Calculated properties

compound & space group & method & result \\
\hline
Al4 B6 O15 & R3 & evGW0 from r2SCAN & smallest direct gap from eigenvalue self-consistent GW0 9.93 eV \\
Al1 Gd1 Ge2 Zn1(10-12) slab & P3m1 & r²SCAN & γ_surf 0.9 J m-2 \\
Co5 Mg1 Ti4 & R-3m & GGA-PBEsol & formation energy per atom -0.3 eV per atom \\
chalcopyrite cadmium silicon diphosphide(103) slab & - & r2SCAN+rVV10 & γ_surf 1.1 J m-2 \\
Ag1 Al1 Te4 Zn2 & I-42m & r2SCAN+rVV10 & wavenumber of the strongest IR band 306 cm-1; I_IR of the most intense line 483 km/mol per formula unit; volume-normalized sum of all IR mode intensities 5.98 km/mol per Å³; IR intensity ratio I_max/ΣI 35 %; maximum zone-center phonon frequency without the nonanalytic correction 316 cm-1 \\
Ge1 Mg2 N4 Sn1 & Pmn21 & r²SCAN & cell volume per atom 13 Å³/atom \\
Nb5 Se8 & C2/m & PBEsol+DMFT at 600 K with a fixed double counting & percentage of magnetic-ion-derived states at the poorer edge of the DMFT gap E_g, reported as 0 if E_g is zero or set by a wide band 0.00 % \\
barium pentatitanate & P21/c & r2SCAN+U & modulus of elasticity in shear 72 GPa; modulus of elasticity in tension 186 GPa \\
Al2 B2 Ba1 O7 & R32 & diffusion Monte Carlo on cohesion (with LDA's fixed nodes) & DMC cohesive energy 6.47 eV per atom \\
Se5 V1 & Cmcm & PBEsol+DMFT at 600 K with a fixed double counting, paramagnetic & DMFT bandgap E_g in the PM phase 0.0 eV; largest instantaneous local magnetic moment along one axis from DMFT 1.99 Bohr magnetons; largest screened local moment along one axis from paramagnetic DMFT 1.24 Bohr magnetons \\
Ge1 La1 Pd2 Sb1 & P4/nmm & r²SCAN & cell volume per atom 21 Å³/atom \\
As3 Cd2 Ge2 P1 & C2 & r2SCAN+rVV10 & cell volume per atom 24 Å³/atom \\